{"formula": "Sc2InAlN4", "sg": "P2/m", "xc": "MACE-MPA-0 (machine-learned potential)", "K_0 [GPa]": 208}
{"formula": "TiSiO4", "sg": "No. 216", "case": "in the unit cell of ZrSiO4", "xc": "MACE-MPA-0 (machine-learned potential)", "K_0 [GPa]": 56}
{"formula": "isoferroplatinum (Pt3Fe)", "xc": "PBEsol", "remark": "not the ground state; doubtful", "K_0 [GPa]": 256}
{"formula": "Fe6ZnGa", "sg": "P2/m", "xc": "MACE-MPA-0 (machine-learned potential)", "K_0 [GPa]": 154}
{"formula": "TiWTe8", "sg": "P422", "xc": "PET-OMat-S (machine-learned potential)", "K_0 [GPa]": 32}
{"formula": "FeMn3", "sg": "No. 221", "xc": "PET-OMat-S (machine-learned potential)", "K_0 [GPa]": 177}
{"formula": "In2GaSb3", "sg": "No. 156", "xc": "PBEsol", "K_0 [GPa]": 45}
{"formula": "In4PAsSb2", "sg": "Aem2", "xc": "SevenNet-0 (machine-learned potential)", "K_0 [GPa]": 41}